Simulation summary

When MnWB4 (Immm) is calculated with r2SCAN+rVV10 (remark: doubtful: the cell and its end members may not have kept one structure), the alloy formation enthalpy from the P6/mmm parent compounds MnB2 and WB2 is -47.12 meV atom⁻¹.